fcc Ti, (111) surface, film thickness 19.0 Å by vdW-DF-cx → WF 4.59 eV [observed: Ti (P63/mmc): work function 4.1 eV (photoelectric)]
In, (001) film, around 11 Å in thickness by LDA → WF 4.27 eV
Li, (0001) film, around 10 Å in thickness by r2SCAN → WF 3.36 eV
TaTi (No. 65), (010) surface, film thickness 4.6 Å by vdW-DF-cx → WF 4.55 eV
NiW (P4/mmm), (110) surface, 7.5 Å film by PBEsol → WF 4.50 eV
ThB12 (No. 225), (001) surface, film thickness 7.6 Å by PBEsol → WF 5.02 eV
C14 ScMn2 (P63/mmc), (10-10) surface, 12.6 Å film by r2SCAN (remark: doubtful) → WF 3.25 eV
Ba2N (No. 166), (11-20) surface, film thickness 7.8 Å by PBEsol → WF 2.00 eV
BiNa3, (110) film, around 13 Å in thickness by LDA → WF 3.19 eV
CrMnGe2 (No. 225), (110) surface, film thickness 4.1 Å by PBE → WF 4.75 eV
WP (No. 187), (11-20) surface, film thickness 6.4 Å by PBEsol → WF 4.67 eV
Al (Fm-3m), (111) surface, 7.0 Å film by r2SCAN → WF 3.92 eV [observed: work function 4.25 eV (single crystal, (111) face, clean surface)]
ReMoSe4 (No. 8), sheet, 2 monolayers by LDA → WF 4.47 eV
AlNb2N3 (No. 12), (100) surface, film thickness 9.3 Å by PBEsol → WF 3.60 eV
NbTa2Ge6, (001) film, approximately 14 Å in thickness, {0001}-oriented in the parent hexagonal frame, titanium in place of the outermost tantalum by PBE → WF 4.15 eV
HfTe2, sheet by PBEsol → WF 4.77 eV
Ag (Fm-3m), (110) surface, 4.2 Å film by LDA → WF 4.76 eV [observed: work function 4.52 eV (single crystal, (110) face, photoelectric)]
rocksalt ZrN (No. 225), (001) surface, film thickness 11.4 Å by PBEsol → WF 2.38 eV [observed: ZrN (Fm-3m): work function 3.9 eV]
HfTa2Ge2Si4, (001) film, about 13 Å thick (on the ordered crystal's own axes), with Ti for the outermost Si by PBEsol → WF 4.91 eV
VSc2N3 (No. 164), (10-10) surface, film thickness 10.5 Å by LDA → WF 3.16 eV
Cu2Sb, (001) film, ≈12 Å thick, Sb → Pb substitution at the outermost Sb sites by PBE → WF 3.92 eV
AlMo2WN4 (No. 8), (010) surface, film thickness 4.6 Å by PBE → WF 3.61 eV
CoCuAl, (100) film, about 7 Å thick, with Ti for the outermost Al by vdW-DF → WF 3.62 eV
TiSe (No. 194), (10-10) surface, film thickness 5.8 Å by LDA → WF 4.09 eV